Si substituting for Mo at the asymmetric 60° grain boundary (-9 3 4)/(-5 -1 20) in C11b MoSi2, lowest-energy configuration found, 3.32 antisites/nm² by LAK + Landauer transport (remark: the same calculation in r2SCAN missed its lab check on pure metals' clean boundaries; a lower structure may exist; sensitive to the cell, as the crystal has few channels; may not be converged) => Sharvin-corrected specific resistance 37.4 fΩ m², electron reflection coefficient R (mean), (-9 3 4) side incidence 79.5 %, electron reflection coefficient R (mean), (-5 -1 20) side incidence 82.1 %, Landauer conductance per unit cross-sectional area 0.02162 ×10¹⁵ S/m²
(31-43) TB in hcp-Hf by PBEsol + Landauer transport (remark: the same calculation in r2SCAN missed its lab check; may depend on the cell's size) => Sharvin-corrected specific resistance 3.07 fΩ m², 1 − T̄ (T̄ = mean electron transmission probability) 62.0 %, Landauer conductance per unit cross-sectional area 0.2023 ×10¹⁵ S/m²
Σ3 (22-1)/(001)[1-10] asymmetric tilt grain boundary in rock-salt ZrN by PBEsol + Landauer transport (remark: the same calculation in r2SCAN missed its lab check on pure metals' clean boundaries; a lower structure may exist) => Sharvin-corrected specific resistance 1.95 fΩ m², electron reflection coefficient R (mean), (22-1) side incidence 69.7 %, electron reflection coefficient R (mean), (001) side incidence 66.7 %, Landauer conductance per unit cross-sectional area 0.3501 ×10¹⁵ S/m²
Σ11 (441)/(-2-25)[1-10] asymmetric tilt grain boundary in bcc W by LAK + Landauer transport (remark: the same calculation in r2SCAN missed its lab check) => Sharvin-corrected specific resistance 2.20 fΩ m², electron reflection coefficient R (mean), (441) side incidence 60.5 %, electron reflection coefficient R (mean), (-2-25) side incidence 62.3 %, Landauer conductance per unit cross-sectional area 0.2793 ×10¹⁵ S/m²
hcp Ru(0001) / Zr-terminated CuAl2-type Zr2Si(110) junction, sequence from the lowest layer up, 4:1 near-coincidence of surface cells, strains within 1%, 27° rotation between one crystal's close-packed rows and the next's by r2SCAN + Landauer transport (remark: this method missed its lab check on sharp joins of pure metals; an idealized interface) => Sharvin-corrected specific resistance 4.83 fΩ m², average reflection probability R for electrons incident from the lower Ru side 91.2 %, mean backscattering probability for electrons from the upper Zr<sub>2</sub>Si 50.4 %, Landauer conductance per unit cross-sectional area 0.1467 ×10¹⁵ S/m²
L12 Al3Sc(111) / 3 atomic planes of Ta-terminated rock-salt TaN(111) / L12 Al3Sc(111) junction, stack listed bottom to top, 4:13:4 surface unit cells, maximum strain 2.1%, twist between close-packed rows of successive crystals 14° then 14°, leads aligned by r2SCAN + Landauer transport (remark: this method missed its lab check on sharp joins of pure metals; an idealized interface) => Sharvin-corrected specific resistance 2.43 fΩ m², 1 − T̄ (T̄ = mean electron transmission probability) 56.6 %, Landauer conductance per unit cross-sectional area 0.2332 ×10¹⁵ S/m²
(110)-oriented bcc Mo/CsCl-type RuSi heterojunction, sequence from the lowest layer up, 11:6 near-coincidence of surface cells, strains within 1.8%, 9° rotation between one crystal's close-packed rows and the next's by PBEsol + Landauer transport (remark: the same calculation in r2SCAN missed its lab check on sharp joins of pure metals; an idealized interface) => Sharvin-corrected specific resistance 3.57 fΩ m², average reflection probability R for electrons incident from the lower Mo side 84.6 %, mean backscattering probability for electrons from the upper RuSi 51.6 %, Landauer conductance per unit cross-sectional area 0.1906 ×10¹⁵ S/m²
the Σ9 (771)/(-5-57)[1-10] asymmetric tilt grain boundary in fcc Cu by LAK + Landauer transport (remark: the same calculation in r2SCAN missed its lab check; a lower structure may exist; may depend on the cell's size) => Sharvin-corrected specific resistance 0.217 fΩ m², electron reflection coefficient R (mean), (771) side incidence 21.7 %, electron reflection coefficient R (mean), (-5-57) side incidence 18.0 %, Landauer conductance per unit cross-sectional area 0.9147 ×10¹⁵ S/m²
Ti-terminated C49 TiSi2(010) / 8 F atoms per nm² / Si2-terminated C49 TiSi2(010) junction, stack given from the bottom upwards, close-packed rows aligned by LAK + Landauer transport (remark: the same calculation in r2SCAN missed its lab check on sharp joins of pure metals; an idealized interface) => Sharvin-corrected specific resistance 16.4 fΩ m², 1 − T̄ (T̄ = mean electron transmission probability) 77.6 %, Landauer conductance per unit cross-sectional area 0.04748 ×10¹⁵ S/m²
D022 Al3Ti(112) / 2.4 O atoms per nm² / D022 Al3Ti(112) junction, stack order bottom → top, close-packed atomic rows parallel, both electrodes aligned by PBEsol + Landauer transport (remark: the same calculation in r2SCAN missed its lab check on sharp joins of pure metals; an idealized interface) => Sharvin-corrected specific resistance 1.09 fΩ m², 1 − T̄ (T̄ = mean electron transmission probability) 35.8 %, Landauer conductance per unit cross-sectional area 0.3291 ×10¹⁵ S/m²
Ta(110)–Cu(111) contact (bcc Ta, fcc Cu), energetically preferred of 3 small samples, layers given bottom to top with 10 and 14 surface cells, strained no more than 1.6%, upper close-packed rows at 9° to the lower, approx. 25% of atoms randomly exchanged between the two atomic layers at the interface by PBEsol+SOC + Landauer transport (remark: the same calculation in r2SCAN missed its lab check on sharp joins of pure metals; the mixing is imposed, and needn't be stable) => Sharvin-corrected specific resistance 1.03 fΩ m², average reflection probability R for electrons incident from the lower Ta side 67.7 %, mean electron reflectivity seen from the upper Cu 49.2 %, Landauer conductance per unit cross-sectional area 0.5666 ×10¹⁵ S/m²
bcc Mo(110) / 4 atomic planes of Mo2N (fcc metal with ordered N in half of its octahedral holes)(001) / bcc Mo(110) junction, stack listed bottom to top, 8:3:8 surface unit cells, maximum strain 3.2%, twist between close-packed rows of successive crystals 8° then 8° by r2SCAN + Landauer transport (remark: this method missed its lab check on sharp joins of pure metals; an idealized interface; a layer is distorted or partly rebuilt; a lower structure may exist) => Sharvin-corrected specific resistance 2.38 fΩ m², 1 − T̄ (T̄ = mean electron transmission probability) 73.4 %, Landauer conductance per unit cross-sectional area 0.3089 ×10¹⁵ S/m²
Σ37 (610)[001] symmetric tilt grain boundary in fcc Al by r2SCAN + Landauer transport (remark: this method missed its lab check) => Sharvin-corrected specific resistance 0.275 fΩ m², 1 − T̄ (T̄ = mean electron transmission probability) 28.6 %, Landauer conductance per unit cross-sectional area 1.040 ×10¹⁵ S/m²
interface between fcc Ir(111) and C49-type ZrSi<sub>2</sub>(001), sequence from the lowest layer up, 17:4 near-coincidence of surface cells, strains within 1.6%, 11° rotation between one crystal's close-packed rows and the next's by r2SCAN + Landauer transport (remark: this method missed its lab check on sharp joins of pure metals; an idealized interface; may not be converged) => Sharvin-corrected specific resistance 3.57 fΩ m², average reflection probability R for electrons incident from the lower Ir side 89.8 %, mean backscattering probability for electrons from the upper ZrSi<sub>2</sub> 47.8 %, Landauer conductance per unit cross-sectional area 0.1925 ×10¹⁵ S/m²
fcc rhodium (111) junction containing 7.1 fluorine atoms per square nanometre at the interface, stack order bottom → top, close-packed atomic rows parallel, both electrodes aligned by PBEsol + Landauer transport (remark: the same calculation in r2SCAN missed its lab check on sharp joins of pure metals; an idealized interface) => Sharvin-corrected specific resistance 0.397 fΩ m², 1 − T̄ (T̄ = mean electron transmission probability) 46.3 %, Landauer conductance per unit cross-sectional area 1.164 ×10¹⁵ S/m²
fcc-Ir Σ13 symmetric tilt GB with boundary plane (431) and misorientation axis [-111] by LAK + Landauer transport (remark: the same calculation in r2SCAN missed its lab check) => Sharvin-corrected specific resistance 0.681 fΩ m², 1 − T̄ (T̄ = mean electron transmission probability) 57.4 %, Landauer conductance per unit cross-sectional area 0.8435 ×10¹⁵ S/m²
Rh/Ru/Rh trilayer of fcc Rh(111) and hcp Ru(0001), the Ru being 4 atomic planes thick, listed from the bottom up, strained by up to 0.4%, close-packed rows parallel, the two leads twinned by r2SCAN + Landauer transport (remark: this method missed its lab check on sharp joins of pure metals; an idealized interface; it has moments that may be an artifact) => Sharvin-corrected specific resistance 0.483 fΩ m², 1 − T̄ (T̄ = mean electron transmission probability) 51.6 %, Landauer conductance per unit cross-sectional area 1.069 ×10¹⁵ S/m²
W (bcc)–VSi<sub>2</sub> (C40) heterojunction with (110)/(0001) interface planes, sequence from the lowest layer up, 10:4 near-coincidence of surface cells, strains within 0.5%, 4° rotation between one crystal's close-packed rows and the next's by PBEsol+SOC + Landauer transport (remark: the same calculation in r2SCAN missed its lab check on sharp joins of pure metals; an idealized interface) => Sharvin-corrected specific resistance 3.49 fΩ m², average reflection probability R for electrons incident from the lower W side 74.8 %, mean backscattering probability for electrons from the upper VSi<sub>2</sub> 56.9 %, Landauer conductance per unit cross-sectional area 0.1886 ×10¹⁵ S/m²
the asymmetric 41.0° grain boundary (1 -11 7)/(3 -3 1) (Σ57) in L12 Al3Sc by r2SCAN + Landauer transport (remark: this method missed its lab check on pure metals' clean boundaries) => Sharvin-corrected specific resistance 2.02 fΩ m², electron reflection coefficient R (mean), (1 -11 7) side incidence 53.5 %, electron reflection coefficient R (mean), (3 -3 1) side incidence 52.9 %, Landauer conductance per unit cross-sectional area 0.2640 ×10¹⁵ S/m²
the bcc Mo(110) / 7.1 Cl atoms per nm² / bcc Mo(110) junction, listed from the bottom up, close-packed rows parallel by r2SCAN + Landauer transport (remark: this method missed its lab check on sharp joins of pure metals; an idealized interface) => Sharvin-corrected specific resistance 1.20 fΩ m², 1 − T̄ (T̄ = mean electron transmission probability) 58.1 %, Landauer conductance per unit cross-sectional area 0.4845 ×10¹⁵ S/m²
hcp Ti(0001) / Si-terminated fluorite CoSi2(111) junction, sequence from the lowest layer up, 12:7 near-coincidence of surface cells, strains within 1.1%, 11° rotation between one crystal's close-packed rows and the next's by PBEsol + Landauer transport (remark: the same calculation in r2SCAN missed its lab check on sharp joins of pure metals; an idealized interface; may not be converged; its magnetic state is unsure) => Sharvin-corrected specific resistance 2.62 fΩ m², average reflection probability R for electrons incident from the lower Ti side 64.4 %, mean backscattering probability for electrons from the upper CoSi<sub>2</sub> 68.9 %, Landauer conductance per unit cross-sectional area 0.2542 ×10¹⁵ S/m²
(111)-oriented rocksalt-TaN/fcc-Ir heterointerface with N termination on the TaN side, sequence from the lowest layer up, 3:4 near-coincidence of surface cells, strains within 0.5%, 30° rotation between one crystal's close-packed rows and the next's by LAK + Landauer transport (remark: the same calculation in r2SCAN missed its lab check on sharp joins of pure metals; an idealized interface) => Sharvin-corrected specific resistance 2.20 fΩ m², mean electron reflection probability 1 − ⟨T⟩, incident from the bottom TaN lead 78.4 %, mean electron reflectivity seen from the upper Ir 80.6 %, Landauer conductance per unit cross-sectional area 0.3612 ×10¹⁵ S/m²
Σ11 (441)/(-2-25)[1-10] asymmetric tilt grain boundary in fcc Ag by PBEsol + Landauer transport (remark: the same calculation in r2SCAN missed its lab check; a lower structure may exist; may depend on the cell's size) => Sharvin-corrected specific resistance 0.177 fΩ m², electron reflection coefficient R (mean), (441) side incidence 14.9 %, electron reflection coefficient R (mean), (-2-25) side incidence 12.1 %, Landauer conductance per unit cross-sectional area 0.7630 ×10¹⁵ S/m²
the Σ13 (510)[001] symmetric tilt grain boundary in bcc Nb by LAK + Landauer transport (remark: the same calculation in r2SCAN missed its lab check) => Sharvin-corrected specific resistance 0.455 fΩ m², 1 − T̄ (T̄ = mean electron transmission probability) 46.5 %, Landauer conductance per unit cross-sectional area 1.021 ×10¹⁵ S/m²